At the r2SCAN+D4 level, 1T-silicon ditelluride shows a ρλ along the worst axis of 103.2 10⁻¹⁶ Ω m² and a mean in-plane plasma energy ħω_p of 3.98 eV.
According to a sum over the Fermi surface (r2SCAN on LDA's structure, without spin-orbit coupling), Ta3Te2 [I4/mmm] has a ρλ along the worst axis of 63.9 10⁻¹⁶ Ω m² and a spin polarization P of the electric current (P < 0 for minority spin) of 0.0 %.